Simulation summary

| crystal | symmetry | case | functional | median optical transition energy E_med [eV] |
|---|---|---|---|---|
| As3WY | P2_1/m | -1.5% biaxial strain in the (001) plane, other dimensions held | MVS | 1.385 |
| Ca5Bi2O2 | P4/mmm | +2.4% biaxial strain in the (001) plane | G0W0+BSE | 4.443 |
| Sc2In2As3F3 | C2 | on the lattice of Sc2In2P3F3 | PBEsol | 2.237 |
| AgAlBaF6 | P312 | at 1.5 GPa | PBEsol | 13.03 |